Calculated properties

formula & space group & functional & result \\
\hline
WOCl3 & P42nm & r²SCAN+rVV10 & density 4.70 g/cm³; energy above competing phases -14 meV/atom; cohesive energy 4.52 eV/atom \\
FeAl2CrO6 & Pc & r²SCAN+U & density 4.65 g/cm³; energy above competing phases 26 meV/atom \\
NaMgAs & P4/nmm & r2SCAN & density 2.96 g/cm³; energy above competing phases -96 meV/atom; cohesive energy 2.68 eV/atom \\
Na3Mn4P4 & P4mm & r2SCAN & density 3.15 g/cm³; energy above competing phases 57 meV/atom; cohesive energy 3.33 eV/atom; states at Fermi level 0.32 per eV per atom \\
MnIrF6 & R-3 & r2SCAN & density 6.01 g/cm³; energy above competing phases 11 meV/atom; cohesive energy 4.13 eV/atom; states at Fermi level 0.50 per eV per atom \\
NiZn2 & P4/mmm & r2SCAN & density 7.20 g/cm³; energy above competing phases 29 meV/atom; cohesive energy 2.72 eV/atom; states at Fermi level 0.33 per eV per atom \\
ThGeF8 & Cmcm & r²SCAN+rVV10 & density 4.99 g/cm³; energy above competing phases 20 meV/atom; cohesive energy 5.24 eV/atom \\
Mn2Co3Ge & P-3m1 & r2SCAN & density 8.66 g/cm³; cohesive energy 4.31 eV/atom; states at Fermi level 0.28 per eV per atom \\
Li2FeO4 & I-4 & PBE & density 2.49 g/cm³; cohesive energy 4.41 eV/atom \\
K2NaOsO6 & Fmm2 & r2SCAN & density 4.43 g/cm³; energy above competing phases 34 meV/atom; cohesive energy 4.22 eV/atom \\
Zr4Fe4Si7 & I4/mmm & r2SCAN & density 6.07 g/cm³; states at Fermi level 0.45 per eV per atom \\
BaSbBr & Pnma & PBE & density 5.03 g/cm³; cohesive energy 3.44 eV/atom \\